Calculated properties

binary-encounter-Bethe (BEB) theory on G0W0 levels//ωB97X-D3(BJ) run on gaseous IrFCl3, name: trichlorofluoroiridium (remark: not checked against measurements) finished: total electron-impact ionization cross section at 12 eV = 0.142 Å², total electron-impact ionization cross section at 15 eV = 1.83 Å², total electron-impact ionization cross section at 20 eV = 5.57 Å², total electron-impact ionization cross section at 30 eV = 10.8 Å², total electron-impact ionization cross section at 50 eV = 15.2 Å², total electron-impact ionization cross section at 70 eV = 16.3 Å²
binary-encounter-Bethe (BEB) theory on G0W0 levels//ωB97X-D3(BJ) run on gaseous GeH2Cl2, name: dichlorogermane (remark: not checked against measurements) finished: total electron-impact ionization cross section at 12 eV = 0.0370 Å², total electron-impact ionization cross section at 15 eV = 1.40 Å², total electron-impact ionization cross section at 20 eV = 4.20 Å², total electron-impact ionization cross section at 30 eV = 7.89 Å², total electron-impact ionization cross section at 50 eV = 10.5 Å², total electron-impact ionization cross section at 70 eV = 10.8 Å²
binary-encounter-Bethe (BEB) theory on Hartree-Fock orbitals with an ωB97M-V threshold run on gaseous WCl5(NCO), name: pentachloro(isocyanato)tungsten (remark: not checked against measurements) finished: total electron-impact ionization cross section at 12 eV = 0.0982 Å², total electron-impact ionization cross section at 15 eV = 1.76 Å²
binary-encounter-Bethe (BEB) theory on G0W0 levels//ωB97X-D3(BJ) run on gaseous SnHMe3, name: hydridotrimethyltin (remark: not checked against measurements) finished: total electron-impact ionization cross section at 12 eV = 0.673 Å², total electron-impact ionization cross section at 15 eV = 2.29 Å², total electron-impact ionization cross section at 20 eV = 5.97 Å², total electron-impact ionization cross section at 30 eV = 10.8 Å², total electron-impact ionization cross section at 50 eV = 14.1 Å², total electron-impact ionization cross section at 70 eV = 14.5 Å²
binary-encounter-Bethe (BEB) theory on Hartree-Fock orbitals with an ωB97M-V threshold run on gaseous AlCl3(C2H4), name: trichloro(ethylene)aluminium (remark: not checked against measurements) finished: total electron-impact ionization cross section at 12 eV = 0.102 Å²
binary-encounter-Bethe (BEB) theory on G0W0 levels//ωB97X-D3(BJ) run on gaseous TiH2F2, name: difluorodihydridotitanium (remark: not checked against measurements) finished: total electron-impact ionization cross section at 12 eV = 0.000207 Å², total electron-impact ionization cross section at 15 eV = 0.466 Å², total electron-impact ionization cross section at 20 eV = 1.76 Å², total electron-impact ionization cross section at 30 eV = 3.80 Å², total electron-impact ionization cross section at 50 eV = 5.64 Å², total electron-impact ionization cross section at 70 eV = 6.34 Å²
binary-encounter-Bethe (BEB) theory on G0W0 levels//ωB97X-D3(BJ) run on gaseous Nb(tBu)Cl4, name: (tert-butyl)tetrachloroniobium (remark: not checked against measurements) finished: total electron-impact ionization cross section at 12 eV = 0.645 Å², total electron-impact ionization cross section at 15 eV = 4.25 Å², total electron-impact ionization cross section at 20 eV = 11.6 Å², total electron-impact ionization cross section at 30 eV = 21.4 Å², total electron-impact ionization cross section at 50 eV = 28.9 Å², total electron-impact ionization cross section at 70 eV = 30.2 Å²
binary-encounter-Bethe (BEB) theory on G0W0 levels//ωB97X-D3(BJ) run on gaseous IF, name: iodine monofluoride (remark: not checked against measurements) finished: total electron-impact ionization cross section at 12 eV = 0.337 Å², total electron-impact ionization cross section at 15 eV = 1.11 Å², total electron-impact ionization cross section at 20 eV = 2.42 Å², total electron-impact ionization cross section at 30 eV = 4.23 Å², total electron-impact ionization cross section at 50 eV = 5.64 Å², total electron-impact ionization cross section at 70 eV = 5.93 Å²
binary-encounter-Bethe (BEB) theory on G0W0 levels//ωB97X-D3(BJ) run on gaseous CF3SH, name: trifluoromethanethiol (remark: not checked against measurements) finished: total electron-impact ionization cross section at 12 eV = 0.122 Å², total electron-impact ionization cross section at 15 eV = 0.561 Å², total electron-impact ionization cross section at 20 eV = 1.85 Å², total electron-impact ionization cross section at 30 eV = 4.48 Å², total electron-impact ionization cross section at 50 eV = 7.18 Å², total electron-impact ionization cross section at 70 eV = 8.17 Å²
binary-encounter-Bethe (BEB) theory on G0W0 levels//ωB97X-D3(BJ) run on gaseous BCl2(OiPr), name: dichloro(isopropoxy)borane (remark: not checked against measurements) finished: total electron-impact ionization cross section at 12 eV = 0.0829 Å², total electron-impact ionization cross section at 15 eV = 1.70 Å², total electron-impact ionization cross section at 20 eV = 5.78 Å², total electron-impact ionization cross section at 30 eV = 11.9 Å², total electron-impact ionization cross section at 50 eV = 17.0 Å², total electron-impact ionization cross section at 70 eV = 18.1 Å²
binary-encounter-Bethe (BEB) theory on G0W0 levels//ωB97X-D3(BJ) run on gaseous GaMe(OH)2, name: dihydroxo(methyl)gallium (remark: not checked against measurements) finished: total electron-impact ionization cross section at 12 eV = 0.103 Å², total electron-impact ionization cross section at 15 eV = 0.981 Å², total electron-impact ionization cross section at 20 eV = 3.08 Å², total electron-impact ionization cross section at 30 eV = 6.14 Å², total electron-impact ionization cross section at 50 eV = 9.07 Å², total electron-impact ionization cross section at 70 eV = 9.96 Å²
binary-encounter-Bethe (BEB) theory on G0W0 levels//ωB97X-D3(BJ) run on gaseous Cl2O, name: dichlorine monoxide (remark: not checked against measurements) finished: total electron-impact ionization cross section at 12 eV = 0.0785 Å², total electron-impact ionization cross section at 15 eV = 0.892 Å², total electron-impact ionization cross section at 20 eV = 2.62 Å², total electron-impact ionization cross section at 30 eV = 5.21 Å², total electron-impact ionization cross section at 50 eV = 7.50 Å², total electron-impact ionization cross section at 70 eV = 8.05 Å²